Computed values

| Compound | Space group | System | Functional | Result |
|---|---|---|---|---|
| palladium fluoride (PdF4) | Cmce | ultrathin sheet, thickness of 2 layers | HSE06+D3(BJ) | IP 10.73 eV |
| r-TiAl2 (0 0 1) | - | thickness t = 6.0 Å | DFT-LDA | density of electronic states g(E) within roughly 0.2 eV on either side of the Fermi level 0.435 states/eV per atom |